Calculated properties

crystal; symmetry; system; method; remark; result
(10-11) Zr2CrAl3 surface; No. 166; -; r2SCAN; -; γ_surf 1.7 J/m^2
(01-15) Ir5Ge3 surface; No. 166; -; r2SCAN; -; γ_surf 1.8 J/m^2
(102) Tl2InAlP4 surface; No. 82; -; r2SCAN+rVV10; -; γ_surf 0.8 J/m^2
PbCu7W8O32; No. 5; -; r2SCAN+U; the magnetic order is undecided; "largest atomic magnetic moment 0.77 μ_B; μ_0M_s 0.02 T; magnetic energy difference ΔE = E_other − EFM (lowest-energy other order) -3 meV per magnetic atom"
(110) La2FePd6 surface; No. 225; -; r2SCAN; -; electron work function 3.6 eV
LaBiMg6O9; No. 2; -; r2SCAN; -; cell volume per atom 12 Å3/atom
K2GeSe3; No. 14; -; r2SCAN+rVV10; -; "smallest principal effective mass of holes 0.90 m_e; highest hole effective mass in any crystal direction 24.64 m_e; splitting between the spin-up and spin-down valence band maxima 0.00 eV; VB1–VB2 splitting at the VBM 0.11 eV"
MgHg2S3; No. 44; -; HSE06; -; "calculated minimum direct band gap 1.54 eV; calculated SOC-corrected band gap 1.53 eV"
AgS; No. 58; -; r2SCAN+rVV10; -; enthalpy of formation 0.0 eV/atom
Li18Zr9AsN17; P3m1; neutral N vacancy, N-rich; r2SCAN; -; ΔEf 4.0 eV
Mg3Ge3V2O12; No. 146; -; r2SCAN+U; -; calculated minimum direct band gap 1.05 eV
Y3Zr2Sn2Sb; Cmcm; (001) surface; r2SCAN; -; electron work function 3.1 eV
ZrNbC2; No. 194; -; r2SCAN; -; magnetic moment per atom 0.0 μB per atom
TiSn2O6; No. 136; -; r2SCAN; -; enthalpy of formation -2.3 eV/atom
TaW4Sn; No. 139; -; r2SCAN; -; magnetic moment per atom 0.0 μB per atom
Zn2Ga2S5; No. 5; -; r2SCAN; -; enthalpy of formation -0.9 eV/atom